{"formula": "BaCuTe2", "sg": "P4/nmm", "xc": "r2SCAN+rVV10", "nearest neighbours (Cu–Te) [Å]": 2.54, "nearest neighbours (Ba–Te) [Å]": 3.50}